DFT results

## MnP-type PdSi [#62], -2.4% axial strain in the [001] direction
DFT (r2SCAN) results
largest Pd–ligand distance in the first coordination shell: 2.884 Å
average transverse strain: 1.014 %